Computed values

| compound | symmetry | system | method | remark | ΔE_sub [eV] |
|---|---|---|---|---|---|
| hexagonal Nb2SSe3 | P-6m2 | Sb_{Nb} center (site 1 of 3), 1 of 12 replaced | GAM | doubtful: it includes the strain energy of another functional's geometry | 3.1 |
| orthorhombic LaPt4Zn | Cmmm | Cu_{Zn} center, 1 of 6 replaced | vdW-DF-cx | doubtful: it includes the strain energy of another functional's geometry | 0.8 |
| CsPbBr3 | Cmcm | S substituting for Br (4-fold site), 1 in 18 | r2SCAN meta-GGA | doubtful | 2.5 |
| hexagonal C2PSnTi4 | P-6m2 | Sc_{Ti} center (site 2 of 2), 1 of 16 replaced | r2SCAN meta-GGA | - | 0.2 |